Simulation summary

| crystal | symmetry | functional | result |
|---|---|---|---|
| Gd2(CO3)3 | I213 | r2SCAN meta-GGA | electrons per atom (filled shells, O 2p) 4.7; band centre from the valence band top (filled shells, O 2p) -2.56 eV |
| Na₂CoTe₂F | #164 | r2SCAN meta-GGA | electrons per atom (filled shells, F 2p) 5.8; band centre from the Fermi level (filled shells, F 2p) -6.35 eV |
| Ba₂AlNpTe₅ | #36 | r²SCAN+rVV10 | electrons per atom (filled shells, Te 5s) 1.7; band centre from the valence band top (filled shells, Te 5s) -10.56 eV; electrons per atom (filled shells, Te 5p) 4.8; band centre from the valence band top (filled shells, Te 5p) -2.08 eV |
| monoclinic LaPt₂Ge₂ | #14 | r2SCAN meta-GGA | electrons per atom (filled shells, La 5d) 2.1; band centre from the Fermi level (filled shells, La 5d) -2.92 eV; electrons per atom (filled shells, La 4f) 0.2; band centre from the Fermi level (filled shells, La 4f) -2.23 eV; electrons per atom (filled shells, Pt 5d) 8.9; band centre from the Fermi level (filled shells, Pt 5d) -3.90 eV |
| Co₃Ni₂Pt₄ | #12 | r2SCAN meta-GGA | electrons per atom (filled shells, Co 3d) 7.6; band centre from the Fermi level (filled shells, Co 3d) -2.83 eV; electrons per atom (filled shells, Ni 3d) 8.8; band centre from the Fermi level (filled shells, Ni 3d) -2.12 eV; electrons per atom (filled shells, Pt 5d) 9.0; band centre from the Fermi level (filled shells, Pt 5d) -3.86 eV |
| BiAuO₃ | #57 | r2SCAN meta-GGA | electrons per atom (filled shells, Bi 6s) 1.8; band centre from the valence band top (filled shells, Bi 6s) -9.18 eV; electrons per atom (filled shells, Bi 6p) 1.3; band centre from the valence band top (filled shells, Bi 6p) -4.50 eV; electrons per atom (filled shells, Au 5d) 8.8; band centre from the valence band top (filled shells, Au 5d) -4.86 eV |
| Nb₅Pt₃ | #65 | r2SCAN meta-GGA | electrons per atom (filled shells, Nb 4d) 4.2; band centre from the Fermi level (filled shells, Nb 4d) -2.37 eV; electrons per atom (filled shells, Pt 5d) 8.8; band centre from the Fermi level (filled shells, Pt 5d) -4.12 eV |
| Cs₄PtP₂ | #166 | r²SCAN+rVV10 | electrons per atom (filled shells, Cs 5p) 6.0; band centre from the valence band top (filled shells, Cs 5p) -9.68 eV; electrons per atom (filled shells, Pt 5d) 9.0; band centre from the valence band top (filled shells, Pt 5d) -2.62 eV; electrons per atom (filled shells, P 3p) 4.3; band centre from the valence band top (filled shells, P 3p) -1.49 eV |
| Rb₅SiO₄(OH) | #12 | r2SCAN meta-GGA | electrons per atom (filled shells, O 2p) 5.3; band centre from the valence band top (filled shells, O 2p) -1.55 eV |
| Rb3Ac2BiSe6 | C2/m | r²SCAN+rVV10 | electrons per atom (filled shells, Ac 5f) 0.5; band centre from the valence band top (filled shells, Ac 5f) -2.07 eV; electrons per atom (filled shells, Se 4p) 4.8; band centre from the valence band top (filled shells, Se 4p) -0.95 eV |
| silicon ditelluride | #14 | r²SCAN+rVV10 | electrons per atom (filled shells, Si 3p) 2.5; electrons per atom (filled shells, Te 5s) 1.8; band centre from the valence band top (filled shells, Te 5s) -10.70 eV; electrons per atom (filled shells, Te 5p) 4.2; band centre from the valence band top (filled shells, Te 5p) -2.35 eV |
| Ba₂RhSn₂ | #12 | r2SCAN meta-GGA | electrons per atom (filled shells, Sn 5p) 3.3; band centre from the Fermi level (filled shells, Sn 5p) -1.86 eV |
| CaHf7O15 | P-1 | r2SCAN meta-GGA | electrons per atom (filled shells, Hf 5d) 1.7; band centre from the valence band top (filled shells, Hf 5d) -3.42 eV; electrons per atom (filled shells, O 2p) 5.0; band centre from the valence band top (filled shells, O 2p) -2.38 eV |
| Ca₂LaAl₉ | #166 | r2SCAN meta-GGA | electrons per atom (filled shells, La 5d) 2.4; band centre from the Fermi level (filled shells, La 5d) -2.15 eV; electrons per atom (filled shells, La 4f) 0.2; band centre from the Fermi level (filled shells, La 4f) -1.38 eV; electrons per atom (filled shells, Al 3p) 2.3; band centre from the Fermi level (filled shells, Al 3p) -3.30 eV |
| Y₅Pd₄Ge₆ | #71 | r2SCAN meta-GGA | electrons per atom (filled shells, Ge 4p) 3.0; band centre from the Fermi level (filled shells, Ge 4p) -3.07 eV |
| FrK₂Yb(PO₄)₂ | #164 | r2SCAN meta-GGA | electrons per atom (filled shells, P 3p) 1.1; band centre from the valence band top (filled shells, P 3p) -4.90 eV; electrons per atom (filled shells, O 2p) 5.1; band centre from the valence band top (filled shells, O 2p) -2.58 eV |